Simulation summary

formula & symmetry & functional & longitudinal wave speed c$_L$ in a polycrystal [km s⁻¹] & transverse elastic wave velocity in the polycrystal [km s⁻¹] & θ$_D$ from elastic constants [K] \\
\hline
CrMnIrSi & F-43m & SevenNet-0 (machine-learned potential) & 5.459 & 2.226 & 320.8 \\
elpasolite AlLiK$_2$H$_6$ & - & PBEsol & 6.362 & 4.022 & 584.1 \\